First-principles data

| crystal | case | theory | remark | energy of adsorption before reaction (negative = favourable) [eV] | overall reaction energy (isolated reactants to isolated products) [eV] | ΔE_rxn from isolated reactants to adsorbed products (before desorption) [eV] | E_des of the gaseous product [eV] |
|---|---|---|---|---|---|---|---|
| low-cristobalite SiO2(101) carrying 4.9 single silanol (≡Si–OH) sites per nm² | etch step (*CH2)Si(CH3)3 + H2O(g) → *CH3 + Si(CH3)3(OH)(g) (H2O breaking the last Si-C back bond), simulation box with 1.63 nm² in-plane area | HSE06-D3(BJ)//r²SCAN+rVV10 with a ωB97M-V cluster correction | not checked against measurements | -0.62 | -0.70 | -1.36 | 0.66 |